First-principles data

We ran harmonic transition-state theory on optB88-vdW//rev-vdW-DF2 on CH3CH(CH3)OH* → CH3CH(CH3)O* + H* on Rh(111) with 2.5 Me-amd per nm² (1.57 nm² cell, Me-amd: N,N'-dimethylacetamidinate) (remark: the same calculation in rev-vdW-DF2 missed its lab check on clean surfaces' barriers; may be too fast, as any rise to the separated fragments isn't counted) and found that its 200 °C forward rate constant, log10(k/s⁻¹) is 5.8, its 300 °C forward rate constant, log10(k/s⁻¹) is 6.9 and its 400 °C forward rate constant, log10(k/s⁻¹) is 7.6.
When the dissociation step RuCl2(CO)3(ad) → RuCl2(CO)2(ad) + CO(ad) on Ru(0001) precovered with 7.9 × 10¹⁴ CO/cm² (1.02 nm² of surface per periodic cell) is calculated with harmonic transition-state theory on r²SCAN+rVV10//rev-vdW-DF2 (remark: the same calculation in rev-vdW-DF2 missed its lab check on clean surfaces' barriers; may be too fast, as any rise to the separated fragments isn't counted), the 200 °C forward rate constant, log10(k/s⁻¹) is 8.9, the 300 °C forward rate constant, log10(k/s⁻¹) is 9.6, the 400 °C forward rate constant, log10(k/s⁻¹) is 10.0 and the log10 γ (reaction probability per gas-phase collision with the surface, no blocking by the layer, 300 °C) is 0.0.
We ran harmonic transition-state theory on RPBE//rev-vdW-DF2 on the reaction Ir(CO)* → Ir* + CO* on Ir(100) and found that its 200 °C forward rate constant, log10(k/s⁻¹) is 6.0, its 300 °C forward rate constant, log10(k/s⁻¹) is 7.1, its 400 °C forward rate constant, log10(k/s⁻¹) is 7.9 and its log10 of the backward rate constant in site⁻¹ s⁻¹ at 300 °C and unit coverages is 7.4.
When the breakup of surface-bound CH3OH into adsorbed CH3 and OH fragments on the (321) face of molybdenum already carrying 9.0 CO per square nanometer (1.11 nm² of surface per periodic cell) is calculated with harmonic transition-state theory on rev-vdW-DF2 (remark: this method missed its lab check on clean surfaces' barriers; the layer has a lower arrangement that the search missed; the search may have missed a lower arrangement of the layer; the barrier may be too low, as DFT didn't follow the whole path), the 200 °C forward rate constant, log10(k/s⁻¹) is -1.3, the 300 °C forward rate constant, log10(k/s⁻¹) is 1.4, the 400 °C forward rate constant, log10(k/s⁻¹) is 3.3 and the log10 γ (reaction probability per gas-phase collision with the surface, no blocking by the layer, 300 °C) is -5.7.